Calculated properties

Crystal, Space group, Method, Mean distance from the Fe site to its 10 nearest neighbours [Å]
Mn7Fe2O6, C2/m, r2SCAN meta-GGA, 2.708